First-principles data

α-cristobalite SiO2(101) with a single-silanol density of 4.9 nm⁻², band of the antisymmetric C-H stretch of CH3 bonded to N (the higher in wavenumber of 2 such; 6 modes per cell) at the reacting site after the step O-H* + SiMe2(NMe2)2 → O-SiMe(NMe2)2* + CH4, cell area 1.6 nm² / r2SCAN+rVV10 (remark: the product may have lower forms) / average length of the stretching bonds: 1.093 Å / longitudinal interatomic force constant (Cartesian IFC) of the bond: 29.7 eV/Å²
O-site vacancy in 1:5 Ga:Zn amorphous oxide (cation atomic ratio), average of all samples / r2SCAN + transition-state theory (remark: a learned potential made the glass; not checked against measurements) / log₁₀(D / cm² s⁻¹) in charge state +2 at 100 °C: -20.9 / log₁₀(D / cm² s⁻¹) in charge state +2 at 200 °C: -16.8 / log₁₀(D / cm² s⁻¹) in charge state +2 at 300 °C: -14.1 / log₁₀(D / cm² s⁻¹) in charge state +2 at 400 °C: -12.2
the hcp Ru(10-10) / 6.9 F atoms per nm² / hcp Ru(10-10) junction, listed from the bottom up, close-packed rows parallel / DFT (r2SCAN) (remark: this method missed its lab check; an idealized interface; a lower structure may exist) / W_sep at the weakest cut: 3.14 J m-2
W(110) (clean surface), Si atom (in C6H17N3Si; bonded to 3 N, and to 2 W of the surface) of reacted SiH(NMe2)3 (split into C6H18N3Si (on W) and H (on W)), surface coverage 0.88 nm⁻² / RPBE ΔSCF on r2SCAN+rVV10 geometries (remark: not checked against measurements; other products may be lower) / core-level Si 2p3/2 binding-energy shift (relative to Si bonded to H and 3 N in gaseous SiH(NMe2)3, after adding the adsorbate-free surface's work function): -0.22 eV
bare Cu(111), Cl atom (bonded to 3 Cu of the surface; one of 3 alike) of reacted AsCl3 (split into As (on Cu) and 3 × Cl (on Cu)), coverage 1.14 per nm² / r2SCAN ΔSCF on r2SCAN+rVV10 geometries (remark: not checked against measurements; other products may be lower) / Cl 2p3/2 core-electron binding energy shift (ΔCEBE) relative to Cl bound to As in an isolated AsCl3 molecule once the adsorbate-free substrate's work function is added: -2.87 eV / ΔBE_initial(Cl 2p3/2) vs. Cl bonded to As in AsCl3(g), with Φ of the adsorbate-free surface added: -0.10 eV / final-state relaxation contribution to the Cl 2p3/2 chemical shift from chlorine bonded to arsenic in the free AsCl3 molecule, vacuum-referenced by adding the adsorbate-free surface's work function: -2.77 eV
amorphous indium gallium oxide with an atomic In:Ga ratio of 1:2, O atom (bonded to 3 Ga; 2.85 Å from the defect) at an O vacancy (charge +2; the missing O was bonded to 2 In and 2 Ga; nearest metals In at 2.1 Å, Ga at 2.4 Å, Ga at 2.5 Å, In at 2.5 Å and Ga at 3.6 Å) / HSE06 on r2SCAN geometries (remark: such values missed their lab check; a learned potential made the glass) / electric quadrupole coupling constant C_Q of the O-17 nucleus: 6.28 MHz
gas-phase ion-pair formation e⁻ + SnMe2(OMe) → SnMe(OMe)⁺ + CH3⁻ + e⁻ / r2SCAN-D4//ωB97X-D3(BJ) (remark: not checked against measurements) / 0 K thermochemical threshold energy: 9.20 eV
an N dangling bond (backed by two Ga and one Al) near the interface of Al2O3 on Al0.25Ga0.75N(0001), 1.3 Å into the Al0.25Ga0.75N from interface 2, the N face, (000-1), of Al0.25Ga0.75N against Al2O3 / DFT (r2SCAN) (remark: one site in one model; the same calculation in HSE06 failed its lab check on Si and SiC) / thermodynamic charge transition level ε(0/-1) referenced to the Al0.25Ga0.75N valence band maximum: 1.04 eV